When an O atom (bonded to 1 Ga and 2 Zn; 3.00 Å from the defect) at interstitial H (charge -1; as H on metal; nearest metals Zn at 1.7 Å, Ga at 1.7 Å, Zn at 2.7 Å, Ga at 3.2 Å and Ga at 3.2 Å) in amorphous form of InGaZnO4 is calculated with r2SCAN (remark: such values missed their lab check; a learned potential made the glass; usually not the lowest form at this charge), the quadrupole coupling C_Q of ¹⁷O is 5.47 MHz and the field-gradient asymmetry η is 0.47.